DFT results

| Formula | Space group | Theory | Unit cell dimension a [Å] | Cell length b [Å] | c [Å] |
|---|---|---|---|---|---|
| K₂BaCd₂Te₄ | No. 2 | r²SCAN | 4.689 | 9.020 | 9.354 |